HSE06 on r²SCAN geometries predicts that an O atom (bonded to 2 In and 1 Ga; to 2 In and 2 Ga without the defect; 2.38 Å from the defect) at an O vacancy (charge +2; the missing O was bonded to 2 In, 1 Ga and 1 Zn; nearest metals Zn at 2.0 Å, In at 2.4 Å, Ga at 2.6 Å, In at 2.8 Å and Zn at 3.2 Å) in InGaZnO₄ (amorphous, quench rate = 3 K/ps) (remark: such values missed their lab check; a learned potential made the glass; the sign means little, as η is near 1) has a ¹⁷O NMR quadrupolar coupling parameter C_Q of 4.03 MHz.